Simulation summary

Formula & Space group & System & Theory & Result \\
\hline
Bi2PdFeZr2 (110) & I-42d, tetragonal & top layer Bi2PdFeZr2, then Bi2PdFeZr2 & r2SCAN & perpendicular relaxation of the outermost zirconium atoms away from the slab's central plane -0.18 Å; perpendicular relaxation of the outermost bismuth atoms away from the slab's central plane 0.27 Å; perpendicular relaxation of the outermost palladium atoms away from the slab's central plane -0.07 Å; perpendicular relaxation of the outermost iron atoms away from the slab's central plane -0.25 Å \\
BaPd2Sb2 & I4/mmm & (001) surface, ending in half a plane of Ba over Sb & r2SCAN+rVV10 & perpendicular relaxation of the outermost barium atoms away from the slab's central plane -0.26 Å \\
NaCl-type PaN (100) & - & top layer PaN, then PaN & r2SCAN & perpendicular relaxation of the outermost protactinium atoms away from the slab's central plane -0.08 Å; perpendicular relaxation of the outermost nitrogen atoms away from the slab's central plane 0.02 Å \\
V3Sc2O8 (010) & P-1, triclinic & top layer O, then O and ScV & r2SCAN+U & perpendicular relaxation of the outermost oxygen atoms away from the slab's central plane 0.08 Å \\
Ag(AsF6)2 & P-1 & (100) surface, ending in F over 2 F & r2SCAN+rVV10 & perpendicular relaxation of the outermost fluorine atoms away from the slab's central plane 0.04 Å \\
Pd2Ba3Sb4 (010) & C2/m, monoclinic & top layer Pd2Ba3Sb4, then Pd2Ba3Sb4 & r2SCAN+rVV10 & perpendicular relaxation of the outermost palladium atoms away from the slab's central plane -0.44 Å \\
Ir3Th7 (10-10) & P63mc, hexagonal & top layer Th, then 2 Th & r2SCAN & perpendicular relaxation of the outermost thorium atoms away from the slab's central plane -0.10 Å \\
SrAuAl4Ge2 & R-3m & (0001) surface, ending in half a plane of Sr over Ge & r2SCAN & perpendicular relaxation of the outermost strontium atoms away from the slab's central plane -0.33 Å \\
TaFeO4 (011) & P2/c, monoclinic & top layer O, then Fe & r2SCAN+U & perpendicular relaxation of the outermost oxygen atoms away from the slab's central plane -0.07 Å \\
MgSc2S4 & Fd-3m & (111) surface, ending in half a plane of Sc over Mg & r2SCAN & perpendicular relaxation of the outermost scandium atoms away from the slab's central plane -0.41 Å \\
La5N4F & Immm & (001) surface, ending in half a plane of LaF over N & r2SCAN & perpendicular relaxation of the outermost lanthanum atoms away from the slab's central plane -0.26 Å; perpendicular relaxation of the outermost fluorine atoms away from the slab's central plane -0.22 Å \\
Hf3Sr4O10 (001) & I4/mmm, tetragonal & top layer O, then Sr & r2SCAN & perpendicular relaxation of the outermost oxygen atoms away from the slab's central plane -0.02 Å \\
IrSrP (100) & P213, cubic & top layer P, then Sr & r2SCAN & perpendicular relaxation of the outermost phosphorus atoms away from the slab's central plane -0.08 Å \\
TlFe2S2 & Cmcm & (011) surface, ending in S over S and Tl2Fe4 & r2SCAN & perpendicular relaxation of the outermost sulfur atoms away from the slab's central plane 0.30 Å \\
Laves phase Fe3U2Ge (10-11) & P63/mmc, hexagonal & top layer a half layer of Ge, then UFe & r2SCAN & perpendicular relaxation of the outermost germanium atoms away from the slab's central plane -0.03 Å \\
Ba2SiTe2Se2 (011) & P21/m, monoclinic & top layer BaTe, then Se & r2SCAN+rVV10 & perpendicular relaxation of the outermost barium atoms away from the slab's central plane -0.32 Å; perpendicular relaxation of the outermost tellurium atoms away from the slab's central plane 0.00 Å \\
Ba2CdB6O12 & R-3 & (01-15) surface, ending in O over O and O & r2SCAN & perpendicular relaxation of the outermost oxygen atoms away from the slab's central plane -0.31 Å \\
pyrite-type CuS2 (100) & - & top layer S, then Cu & r2SCAN & perpendicular relaxation of the outermost sulfur atoms away from the slab's central plane 0.02 Å \\
Sc2O5Se (21-1) & P21/c, monoclinic & top layer OSe (out of Sc2OSe), then O, a half layer of O, a half layer of O, O, 2 O, O, 2 Sc (out of Sc2OSe) and Sc2OSe & r2SCAN & perpendicular relaxation of the outermost oxygen atoms away from the slab's central plane -1.17 Å; perpendicular relaxation of the outermost selenium atoms away from the slab's central plane -0.32 Å \\
Rh6Zn5Si & Immm & (001) surface, ending in Zn over Rh2Zn & r2SCAN & perpendicular relaxation of the outermost zinc atoms away from the slab's central plane 0.08 Å \\
Ni2BaGe2 (010) & Pnma, orthorhombic & top layer a half layer of Ba, then Ge & r2SCAN & perpendicular relaxation of the outermost barium atoms away from the slab's central plane -0.36 Å \\
Ga2Ba3Sb4 (001) & C2/m, monoclinic & top layer Ba, then Sb & r2SCAN+rVV10 & perpendicular relaxation of the outermost barium atoms away from the slab's central plane -0.54 Å \\
InSiSe3 (20-1) & C2/m, monoclinic & top layer Se, then Se and In & r2SCAN+rVV10 & perpendicular relaxation of the outermost selenium atoms away from the slab's central plane -0.16 Å \\
CrVO4-type InPO4 (111) & - & top layer a half layer of In, then O & r2SCAN & perpendicular relaxation of the outermost indium atoms away from the slab's central plane -0.84 Å \\
Mo3Dy2Si4 (100) & P21/c, monoclinic & top layer Si, then Dy & r2SCAN & perpendicular relaxation of the outermost silicon atoms away from the slab's central plane -0.03 Å \\
InPt2Y2 (201) & P4/mbm, tetragonal & top layer Pt, then Y & r2SCAN & perpendicular relaxation of the outermost platinum atoms away from the slab's central plane -0.25 Å \\
Co4MnGe6 (101) & I-42m, tetragonal & top layer a half layer of MnGe, then Ge & r2SCAN & perpendicular relaxation of the outermost germanium atoms away from the slab's central plane -0.26 Å; perpendicular relaxation of the outermost manganese atoms away from the slab's central plane -0.25 Å \\
AlRu6Si5 (011) & Immm, orthorhombic & top layer a half layer of Al, then Ru & r2SCAN & perpendicular relaxation of the outermost aluminum atoms away from the slab's central plane -0.06 Å \\
SrCo2(PO4)2 & P-1 & (001) surface, ending in Sr over O & r2SCAN+U & perpendicular relaxation of the outermost strontium atoms away from the slab's central plane -0.38 Å \\
TiNb4 & Fmmm & (113) surface, ending in Nb over Nb and Ti & r2SCAN & perpendicular relaxation of the outermost niobium atoms away from the slab's central plane -0.27 Å \\
Ag2ZrTe3 & C2/m & (20-1) surface, ending in Te over Te and Zr & r2SCAN+rVV10 & perpendicular relaxation of the outermost tellurium atoms away from the slab's central plane -0.04 Å \\
GaAgTeSe (010) & Cc, monoclinic & top layer AgTe, then GaSe & r2SCAN+rVV10 & perpendicular relaxation of the outermost tellurium atoms away from the slab's central plane 0.52 Å; perpendicular relaxation of the outermost silver atoms away from the slab's central plane -0.68 Å \\